With r2SCAN, we obtain for BaLaRu2O6 (space group R32) a largest local moment of 0.87 Bohr magnetons, a saturation magnetisation μ_0M_s of 0.28 T, a Fermi-level spin polarization magnitude of 100 % and an E(lowest non-FM order) − E(FM) of 15.2 meV per magnetic atom.